DFT results

When a neutral V_Te center (next to 4 Ga and 2 In) in In₂GaTe₂Se in I4mm (30-atom simulation cell, with respect to the elemental phases) is calculated with r2SCAN, the ΔEf is 0.7 eV. When a Na_Sr center (next to 4 Ag and 3 Ga) in Sr₂AgGa in P2₁/m (substitution level 1/16) is calculated with r2SCAN, the substitution energy is 0.7 eV. We ran r2SCAN on the (110) surface of β-Co2As2O7 in C2/m (14.9 Å film) and found that its total magnetic moment per atom is 0.5 Bohr magnetons per atom. We ran MACE-MPA-0 (machine-learned potential) on the (010) surface of BaScAuS3 in P21/m (7.8 Å film) and found that its surface energy per unit area is 0.3 J/m2. In the lab, undoped Mg2SiO4 (forsterite, Pnma) shows a band gap of 8.7 eV (300 K, normal-incidence specular reflectance). We ran rMS-RPBEl on a C_Si center in wadsleyite (Mg₂SiO₄) in Imma (substitution level 1/8) and found that its theoretical largest spacing between adjacent energy levels near the Fermi level is 4.841 eV and its theoretical HOMO-LUMO energy gap ΔEHL is 4.841 eV. We ran vdW-DF3-opt2 on the (110) surface plane of Ba₄GaO in Pmn2₁ (d_slab = 12.4 Å) and found that its theoretical band gap is 0.0 eV. When Ge₃Si₄C₃ in Cm is calculated with PBEsol, the electronic DOS in a window of about ±0.4 eV centered on the Fermi energy is 0.126 states/eV per atom. When the (112̄0) surface plane of TiCuAl in P6̄m2 (d_slab = 6.3 Å) is calculated with EAM (force field), the surface energy per unit area is 1.3 J/m2. We ran HSE06 on a neutral V_O center (site 4 of 6) in KZnB₃O₆ in P1̄ (44-atom simulation cell, with respect to the elemental phases) and found that its ΔEf is 6.1 eV. We ran HISS on a Si_N center (site 1 of 4) in HfTi₅N₄O₆ in Cm (substitution level 1/12) and found that its theoretical HOMO-LUMO energy gap ΔEHL is 1.708 eV, its M_tot per cell is 1 μB and its largest atomic spin magnetic moment is 0.293 μB. When Mo₂SeTe₃ in Pm is calculated with rVV10, the electronic DOS in a window of about ±0.2 eV centered on the Fermi energy is 0.335 states/eV per atom, the modulus of rigidity (Hill average) is 19.99 GPa, the isotropic Young's modulus in the Voigt–Reuss–Hill (VRH) scheme is 51.49 GPa and the Voigt-Reuss-Hill Poisson ratio ν_VRH is 0.288. We ran PBEsol on MoRuAl₄ in Cmmm and found that its cell volume per atom is 14 Å³ per atom. We ran PBEsol+D3(BJ) on a Sn_N center in Ag₃NO₃Se in R3c (substitution level 1/4) (remark: doubtful: it includes the strain energy of another functional's geometry) and found that its substitution energy is -0.4 eV. When the (101̄0) surface plane of Hf₂Si in P6̄2m (d_slab = 18.8 Å) is calculated with PBEsol, the surface energy per unit area is 2.4 J/m2. We ran PET-OMAD-S (machine-learned potential) on Zn₂CdHg₂Se₂Te₃ in Cm and found that its E_f is -0.3 eV per atom. We ran r2SCAN on a Zn_Cd center in Cu₂CdSiS₂Se₂ in C2 (substitution level 1/4) and found that its lattice constant a is 11.92 Å, its cell parameter along the b axis is 5.532 Å, its c-axis lattice parameter is 5.542 Å, its avg. dopant–NN distance (4 neighbors) is 2.463 Å and its per-atom volume change ΔV/V0 is -1.444 %. We ran HSE06 on the (100) surface of Hf2PdCu2 in P4/mbm (13.6 Å film) and found that its electronic DOS in a window of about ±0.2 eV centered on the Fermi energy is 0.614 states/eV per atom. We ran HSE06 on a Se_N center (3-fold site) in P₄N₆O in Pnnm (substitution level 1/24) and found that its theoretical largest spacing between adjacent energy levels near the Fermi level is 2.471 eV, its theoretical HOMO-LUMO energy gap ΔEHL is 0.941 eV, its M_tot per cell is 1 μB and its largest atomic spin magnetic moment is 0.168 μB. When the (010) surface plane of MgAuAg₃ in Cmcm (d_slab = 10.4 Å) is calculated with PBEsol, the work function is 4.3 eV. We ran LDA on a neutral V_Cl center (site 2 of 2) in MoO₂Cl₂ in Cc (30 atoms per supercell) and found that its M_tot per cell is 1 μB and its largest atomic spin magnetic moment is 0.558 μB. When the (110) surface of Zr2TaFe in P4mm (10.9 Å film) is calculated with LDA, the electronic DOS in a window of about ±0.2 eV centered on the Fermi energy is 1.069 states/eV per atom, the spin polarisation of the electronic states near the Fermi level is -5.63 % and the largest atomic spin magnetic moment is 0.706 μB. When a neutral V_Sc center in Sc₂Ru₃In in Cmmm (24-atom simulation cell, with respect to the elemental phases) is calculated with r2SCAN, the ΔEf is 4.3 eV. When Ti2C in I41/amd is calculated with HISS, the electronic DOS in a window of about ±0.4 eV centered on the Fermi energy is 0.338 states/eV per atom. When the (001) surface plane of InRhO₃ perovskite (d_slab = 10.5 Å) is calculated with PBEsol, the electron affinity (EA) is 4.7 eV. We ran LDA on Sb substituting for Sn (next to 1 Ge and 3 Sn) in Sn3Ge7Si2 in P3m1 (1 in 9) and found that its electronic DOS in a window of about ±0.4 eV centered on the Fermi energy is 0.222 states/eV per atom. When the (112̄0) surface plane of In₄PSb₃ in R3m (d_slab = 11.2 Å) is calculated with SG4, the theoretical band gap is 0.6 eV. When a Te_Se center (next to 2 Cu and 3 Sc) in ScCuSe₂ in P2/m (substitution level 1/16) is calculated with PBEsol, the theoretical HOMO-LUMO energy gap ΔEHL is 0.136 eV. When a neutral Co vacancy (next to 7 Fe and 1 Ge) in Fe5Co6Ge in Immm (24-atom cell, from the pure elements) is calculated with MACE-MPA-0 (machine-learned potential), the ΔEf is 1.4 eV. When the (100) surface plane of ZrNb₂N in P4/nmm (d_slab = 6.6 Å) is calculated with HSE06, the electronic DOS in a window of about ±0.2 eV centered on the Fermi energy is 0.635 states/eV per atom. We ran MACE-MPA-0 (machine-learned potential) on Li₂B₂Se₃S in C2 and found that its transverse wave speed cT in a polycrystalline solid is 2.702 km s⁻¹ and its elastic Debye temperature θD is 347.6 K. When the (010) surface plane of Ba₂SeTe in Pmmn (d_slab = 10.2 Å) is calculated with LDA (remark: doubtful: it includes the strain energy of another functional's geometry), the surface energy per unit area is 0.4 J/m2. We ran r2SCAN on Zr₃Pd₂Pt₂As₄ in Fmm2 and found that its electron effective mass is 0.40 mₑ.